Simulation summary

Within PBE0-D3(BJ)//ωB97X-D3(BJ), the gas-phase DEA reaction e⁻ + TeS → Te + S⁻ (remark: not checked against measurements) is found to have a 0 K thermochemical threshold energy of 1.34 eV. Sb in place of one N atom in the top plane of the TiN(100) surface (Sb relaxes off the site) was studied in rev-vdW-DF2 (remark: this method missed its lab check on pure metals; reference state: run without spin, though it may be magnetic), where its segregation energy ΔE_seg referenced to a like site 4.3 Å beneath the surface (negative values favour this site) equals -9.75 eV. Within transition-state theory on r²SCAN+rVV10, the reaction TiCl4 → TiCl3* + Cl* at a full inhibitor layer of bis(dimethylamino)dimethylsilane (bound by SiMe2(NMe2)2 → SiC6H17N2* + ½ H2; 1.9 per nm²), less one molecule per cell, on bare Ru(0001) slab (1.57 nm² cell, gas at 10 Pa) (remark: not checked against measurements; with estimated vibrations) is found to have an Arrhenius parameter Ea for the rate constant from the adsorbed state at 250 °C of 0.17 eV, a log10(A / s⁻¹) for the reaction from the adsorbed state at 250 °C of 13.1, a decadic logarithm of the rate coefficient in s⁻¹ for reaction out of the adsorbed state at 250 °C of 11.5, a log10 of the reverse rate constant in s⁻¹ at 250 °C of 9.6 and a base-10 logarithm of the per-site forward rate in s⁻¹ at 250 °C, assuming no reverse reaction of 4.2. Within CCSD(T)//PBE0-D3(BJ), the gas-phase reaction SiH3(NEt2) + H2O → SiH2(NEt2)(OH) + H2 is found to have a ΔH_rxn at 298 K of -98.8 kJ/mol. Within r²SCAN+rVV10, the etch step (*Ge)SiF3 + HF(g) → *GeH + SiF4(g) (HF breaking the last Si-Ge back bond; once the site has reacted with 2 F2) on Si0.5Ge0.5(100) 2×1 with a single F bonded to each dimer atom (at a site where one Si atom starts bonded to F at 1.56, F at 1.59, F at 1.59, Ge at 2.36 Å, 1.22 nm² cell) (remark: this method missed its lab check on barriers; a higher saddle may lie on the way; one random arrangement of the alloy; other bonds change too; the saddle covers only a later part of the step) is found to have an Ea from the initial state of the path of 1.34 eV and an energy of the transition state relative to the isolated reactants of 0.21 eV. Within B3LYP-D4/C-PCM with 12 explicit outer waters, the [Hg(C3H4N2)(H2O)5]²⁺ complex in water (octahedral, singlet, ligand bound by 1 ring N, protonated at ring N; ligand, in any protonation state: imidazole) is found to have a mean Hg–N_ring bond distance of 2.117 angstrom, a mean Hg–O(H2O) bond length of 2.585 angstrom, a number of solute–H···OH₂ hydrogen bonds to the outer waters of 11 and a number of hydrogen bonds donated to the solute by outer-shell water molecules of 4. Within PBEsol, rock salt Al0.75Sc0.25N with Gd on 4.17% of the cation sites (stress-free, one quasi-random Al34Sc12Gd2N48 cell) (remark: the same calculation in r2SCAN+rVV10 missed its lab check) is found to have a total energy difference with respect to the wurtzite phase of 129.8 meV per formula unit. Within r²SCAN-D4//ωB97X-D3(BJ), the gas-phase ion-pair process e⁻ + CF3CH2OCF2CHF2 → CHF2CF2OCH2⁺ + CF3⁻ + e⁻ (parent molecule: 1,1,2,2-tetrafluoroethyl 2,2,2-trifluoroethyl ether) (remark: not checked against measurements) is found to have a 0 K thermochemical threshold energy of 10.18 eV. Within ωB97M-V//ωB97X-D3(BJ), gaseous AlH2(NEt2) (name: (diethylamido)dihydridoaluminium) is found to have a N 2p contribution to the orbital from which the electron is removed in vertical ionisation of 69 %, a C 2p contribution to the orbital from which the electron is removed in vertical ionisation of 10 %, a H 1s contribution to the orbital from which the electron is removed in vertical ionisation of 10 %, an Al 3p contribution to the orbital from which the electron is removed in vertical ionisation of 8 % and a r.m.s. radius of the orbital that loses an electron on vertical ionisation of 1.6 angstrom. Within r²SCAN+rVV10, Ca-substituted polar orthorhombic Hf0.5Zr0.5O2 with Ca on 3.12% of cation sites and 1.56% of the O sites vacant to compensate it ((111) film at -2% biaxial strain, one quasi-random Zr16Hf15CaO63 cell, uniform polarization reversal through the tetragonal structure) (remark: the tetragonal structure is distorted) is found to have a VTS per cation of 33.29 Å3 and a calculated band-gap energy (at the transition state) of 4.3 eV. Within r²SCAN, an In atom (bonded to 5 O; 3.92 Å from the defect) at interstitial H (charge +1; as a hydroxyl; nearest metals Zn at 2.2 Å, In at 2.5 Å, In at 2.6 Å, Ga at 2.6 Å and In at 2.7 Å) in glassy InGaZnO4 (remark: not checked against measurements; a learned potential made the glass; without the cell's charged background, about 0.2 eV higher per unit of positive charge; with the core hole its sign may differ) is found to have a ΔEB(In 1s, initial state) with respect to the pristine-film In average of -0.11 eV and a change in the atom's initial-state In 1s binding energy on introducing the defect of 0.07 eV. lutetium-doped wurtzite AlN (33.3% of cation sites) (stress-free, one quasi-random Al32Lu16N48 cell, single domain) was studied in r²SCAN+rVV10 (remark: this method missed its lab check), where its piezoelectric strain constant d33 equals 17.3 pm/V, its piezoelectric strain constant d31 equals -7.0 pm/V, its piezoelectric strain constant d15 equals -3.5 pm/V and its d33,f of a substrate-clamped film along the c axis equals 9.47 pm/V. The Se(C) defect in carbon [Fd-3m] (charge +2, no free-carrier scattering, 1e20 defects/cm³) was studied in PBEsol (partly with r²SCAN force constants) + T-matrix and Boltzmann transport (remark: the same calculation in r2SCAN missed its lab check on dopants that give free carriers; from a small supercell, whose images affect the defect strongly), where its defect contribution to the mean phonon scattering rate at 4 THz equals 2.2 ns⁻¹, its defect contribution to the mean phonon scattering rate at 6 THz equals 24 ns⁻¹, its defect contribution to the mean phonon scattering rate at 8 THz equals 420 ns⁻¹, its defect contribution to the mean phonon scattering rate at 12 THz equals 120 ns⁻¹, its defect contribution to the mean phonon scattering rate at 16 THz equals 88 ns⁻¹ and its defect contribution to the mean phonon scattering rate at 24 THz equals 86 ns⁻¹. Within ωB97M-V//PBE0-D3(BJ), the gas-phase reaction InMe(NMe2)2 → InMe(NMe2) + NMe2 (remark: not checked against measurements) is found to have a bond dissociation enthalpy at 298 K of 243.9 kJ/mol, a reaction free energy at 298 K and 1 bar of 191 kJ/mol, a reaction free energy at 500 K and 1 bar of 153 kJ/mol and a reaction free energy at 700 K and 1 bar of 115 kJ/mol. Within r²SCAN+rVV10, the reaction C2H5O* + H* → EtOH at a full inhibitor layer of ethanol (bound by EtOH + OH* → C2H5O* + H2O; 3.4 per nm²) on a-SiO2 with a surface OH coverage of 4.1 per nm² (1.45 nm² cell) (remark: one patch of a glass that a learned potential made; the slab has a lower form) is found to have a d(O–Si) of the new bond in the product of 1.66 angstrom. Within harmonic transition-state theory on optB88-vdW//rev-vdW-DF2, AlH2F(ads) → AlHF(ads) + H(ads) on RhAl(110) with mixed Al/Rh termination (remark: the same calculation in rev-vdW-DF2 missed its lab check on barriers; a bond is so stretched that an adsorbate may be little more than its pieces) is found to have a log10 of the reverse rate constant in s⁻¹ at 300 °C, per site at unit coverages of 11.8.